DFT results

Compound & Space group & System & Method & Remark & Result \\
\hline
beta-Si₃N₄ (0001) with 6.0 OH and 6.0 NH groups per nm² & - & MoF6 adsorbed, supercell area of 1.50 nm² & transition-state theory on r²SCAN+rVV10 & not checked against measurements; includes a surface proton's move; the slab has a lower form & Arrhenius activation energy of molecular desorption (250 °C) 0.65 eV; log10 of the prefactor of molecular desorption in s⁻¹ (250 °C) 17.0; log10 of the rate constant of molecular desorption in s⁻¹ (150 °C) 9.2; log10 of the rate constant of molecular desorption in s⁻¹ (250 °C) 10.7; log10 of the rate constant of molecular desorption in s⁻¹ (350 °C) 11.7; log10 of the rate constant of molecular desorption in s⁻¹ (450 °C) 12.4 \\
a-HfO₂ with a surface OH coverage of 6.7 per nm² & - & tetrakis(dimethylamido)hafnium adsorbed on a full inhibitor layer of butanethiol (bound by BuSH + OH* → C4H9S* + H2O; 3.3 per nm²), less one molecule per cell,, supercell area of 1.19 nm² & transition-state theory on optB88-vdW//r²SCAN+rVV10 & not checked against measurements; one patch of a glass that a learned potential made; with estimated vibrations & log10 of the rate constant of molecular desorption in s⁻¹ (150 °C) 10.7 \\
zinc-blende indium monoarsenide & - & N_As, N_defect = 1E+20 cm-3, zero defect charge & HSE06 (partly with r²SCAN force constants) + T-matrix and Boltzmann transport & the same calculation in r2SCAN missed its lab check & mean phonon-defect scattering rate from the force-constant change alone (0.5 THz) 0.011 ns⁻¹; mean phonon-defect scattering rate from the force-constant change alone (1 THz) 0.61 ns⁻¹; mean phonon-defect scattering rate from the force-constant change alone (1.5 THz) 12 ns⁻¹; mean phonon-defect scattering rate from the force-constant change alone (2 THz) 68 ns⁻¹ \\
Gd,Sc-codoped polar orthorhombic (Pca2_1) ZrO₂ with Gd on 3.12% and Sc on 3.12% of the cation sites and compensating vacancies on 1.56% of the O sites & - & fully relaxed (zero stress), one Zr₃₀GdScO₆₃ SQS realization, single ferroelectric domain, Voigt axes 1 ∥ long lattice vector and 3 ∥ P counted from fluorite & HSE & not checked against measurements & piezoelectric constant e33 -1.21 C/m²; piezoelectric constant e31 -1.69 C/m²; piezoelectric constant e32 -1.55 C/m²; piezoelectric constant e15 -0.27 C/m²; piezoelectric constant e24 0.65 C/m² \\
amorphous InGaZnO₄ & - & O atom (bonded to 3 In; 3.40 Å from the defect) at interstitial H (charge +1; as a hydroxyl; nearest metals Zn at 2.4 Å, In at 2.7 Å, In at 2.9 Å, Zn at 2.9 Å and In at 2.9 Å) & LAK on r²SCAN geometries & such values missed their lab check; a learned potential made the glass; includes a lasting rearrangement of the glass & quadrupole coupling C_Q of ¹⁷O 3.11 MHz \\
RuTi & Pm3̄m & Al_Ru & PBEsol on r²SCAN geometries & not checked against measurements & solution energy (against bulk Al and bulk Ru) 0.92 eV \\
clean germanium (001) surface with a 2×1 reconstruction & - & reaction BH3(g) → BH2* + H* (dissociative adsorption; BH2 goes to the Ge atom and H to the Sn atom) at neighbouring atoms of two dimers in one row (bare Ge and bare Sn), surface supercell of 2.56 nm² & transition-state theory on r²SCAN+rVV10 & this method missed its lab check on barriers; a higher saddle may lie on the way & log10 of the rate of crossing the barrier in s⁻¹ (from the gas at 1 Torr, per free site, 500 °C) 5.0; log10 of the rate constant of crossing the barrier in s⁻¹ (from the adsorbed state, 300 °C) 4.3; log10 of the rate constant of crossing the barrier in s⁻¹ (from the adsorbed state, 400 °C) 5.6; log10 of the rate constant of crossing the barrier in s⁻¹ (from the adsorbed state, 500 °C) 6.6 \\
an isolated pair of neutral Cr and Rb atoms & - & lowest electronic state found, the interaction energy over the bare nuclei's repulsion & scalar-relativistic r²SCAN & not checked against measurements & screening function (0.6 Å apart) 0.0400; screening function (0.7 Å apart) 0.0280; screening function (0.8 Å apart) 0.0195; screening function (0.9 Å apart) 0.0136; screening function (1 Å apart) 0.00965; screening function (1.1 Å apart) 0.00690 \\